Calculated properties

Li₂CdPd (Fm3̄m, No. 225) by PET-OMat-S (machine-learned potential) -> softest optical mode frequency at q = 0 (negative if unstable) 86.18 1/cm